First-principles data

- zincblende Si₀.₅Ge₀.₅ (F4̄3m, #216), Mnᵢ, an ordered alloy, charge +2, spin 5/2, about Td symmetry: DD-PBE0 on HSE06 geometries net spin on all the Ge atoms 0.59 electrons, net spin on all the Mn atoms 3.89 electrons, net spin on all the Si atoms 0.52 electrons
- diamond-cubic Ge, Hᵢ, at the measured lattice, charge 0, spin 1/2, about D3d symmetry: r²SCAN on HSE06 geometries (remark: this charge is never the stable one; probably depends on the cell's size) net spin on all the Ge atoms 0.94 electrons, net spin on all the H atoms 0.06 electrons